When LaIrGe<sub>3</sub> [I4mm] (element: La) is calculated with PBEsol, harmonic, the La RMS thermal displacement per Cartesian direction at 298 K from PBEsol is 0.086 Å.